Simulation summary

Al4TiLa (P6/mmm), +3% uniaxial strain along [11-20] by PET-MAD-S 1.6 (machine-learned potential) => strain-induced change in total energy 5.637 meV atom⁻¹, tension-positive uniaxial stress 2.924 GPa
ZnMg3O4 (R-3m), -0.5% uniaxial strain along [0001] by PBE+D3(BJ) => strain-induced change in total energy 0.262 meV atom⁻¹, tension-positive uniaxial stress -1.514 GPa
Al4SbAs3 (P-43m), -0.75% biaxial strain in the (001) plane by r²SCAN => strain-induced change in total energy 0.960 meV atom⁻¹, ⟨σ_∥⟩ (tension positive) -0.846 GPa
TiZrSn2O6 (Pmm2), -3% uniaxial strain along [010] by PBEsol => strain-induced change in total energy 5.070 meV atom⁻¹, tension-positive uniaxial stress -3.772 GPa
SiSn (R-3m), +2% biaxial strain in the (11-20) plane by PBE => strain-induced change in total energy 8.157 meV atom⁻¹, ⟨σ_∥⟩ (tension positive) 2.233 GPa
PtHfS4 (P2/m), +1.6% uniaxial strain along [001] by MACE-MPA-0+D3(BJ) (machine-learned potential) => strain-induced change in total energy 1.274 meV atom⁻¹, tension-positive uniaxial stress 1.260 GPa
chalcopyrite copper indium selenide, -1.5% biaxial strain in the (001) plane by PET-OMat-S+D3(BJ) (machine-learned potential) => strain-induced change in total energy 1.840 meV atom⁻¹, ⟨σ_∥⟩ (tension positive) -0.832 GPa
Hg3CdSe4 (P-43m), -1.5% biaxial strain in the (001) plane, other dimensions held by Stillinger-Weber (force field) => strain-induced change in total energy 4.660 meV atom⁻¹, ⟨σ_∥⟩ (tension positive) -1.823 GPa
sodium manganese(III) oxide (NaMnO2) (P-1), +1% uniaxial strain along [001] by PBE+U (remark: doubtful: it includes the strain energy of another functional's geometry) => strain-induced change in total energy -0.181 meV atom⁻¹
GeSc2Se2Te2 (I-4m2), -2.4% biaxial strain in the (001) plane by PET-OMat-S (machine-learned potential) => strain-induced change in total energy 14.44 meV atom⁻¹, ⟨σ_∥⟩ (tension positive) -3.887 GPa
AlGaAsSb (P3m1), -1% biaxial strain in the (0001) plane by PET-OMAD-S (machine-learned potential) => strain-induced change in total energy 2.026 meV atom⁻¹, ⟨σ_∥⟩ (tension positive) -1.308 GPa
cobalt sulfoantimonide (CoSbS) (P2_13), -2.4% biaxial strain in the (001) plane by MACE-MPA-0+D3(BJ) (machine-learned potential) => strain-induced change in total energy 19.09 meV atom⁻¹, ⟨σ_∥⟩ (tension positive) -8.158 GPa
Cd4S3Se (Pmm2), +0.8% biaxial strain in the (001) plane by PBEsol => strain-induced change in total energy 0.394 meV atom⁻¹, ⟨σ_∥⟩ (tension positive) 0.377 GPa
AlTlSb2 (P-4m2), +4.5% shear strain between [100] and [001] by PBEsol => strain-induced change in total energy 5.437 meV atom⁻¹, shear stress component 1.188 GPa
Sc2TaNbO8 (P2), +2.25% shear strain between [010] and [100] by PET-OMat-S (machine-learned potential) => strain-induced change in total energy 1.118 meV atom⁻¹, shear stress component 1.348 GPa
rutile germanium(IV) oxide, +0.75% biaxial strain in the (001) plane by rigid-ion Morse (force field) => strain-induced change in total energy 1.596 meV atom⁻¹, ⟨σ_∥⟩ (tension positive) 3.573 GPa
SnGeSi2O8 (P2/m), -2.4% biaxial strain in the (001) plane by MACE-MPA-0+D3(BJ) (machine-learned potential) => strain-induced change in total energy 13.18 meV atom⁻¹, ⟨σ_∥⟩ (tension positive) -9.537 GPa
half-Heusler BiCoZr, +1.5% uniaxial strain along [110] by PBEsol => strain-induced change in total energy 2.116 meV atom⁻¹, tension-positive uniaxial stress 2.385 GPa
Ge5Si9 (Cm), +2.4% shear strain between [001] and [010] by GFN1-xTB (tight binding) => strain-induced change in total energy 1.994 meV atom⁻¹, shear stress component 1.160 GPa
Cu2PdSn (P21/m), +1% biaxial strain in the (001) plane by PET-OMAD-S (machine-learned potential) => strain-induced change in total energy 1.379 meV atom⁻¹, ⟨σ_∥⟩ (tension positive) 1.520 GPa
PbSnSTe (Pmm2), +1% biaxial strain in the (001) plane, other dimensions held by r²SCAN => strain-induced change in total energy 1.877 meV atom⁻¹, ⟨σ_∥⟩ (tension positive) 0.981 GPa
GeSi2 (C2/m), -4.5% biaxial strain in the (001) plane by Tersoff (force field) => strain-induced change in total energy 57.38 meV atom⁻¹, ⟨σ_∥⟩ (tension positive) -10.21 GPa
SnIn3Au4 (Pmm2), -2.4% uniaxial strain along [001] by CHGNet 0.3.0 (machine-learned potential) (remark: doubtful: it relaxed to a cell whose proportions differ from the given one's by over 8%) => strain-induced change in total energy 0.177 meV atom⁻¹, tension-positive uniaxial stress -0.023 GPa
hcp copper (P6_3/mmc), +2% biaxial strain in the (0001) plane, other dimensions held by PBEsol (remark: doubtful) => strain-induced change in total energy 9.991 meV atom⁻¹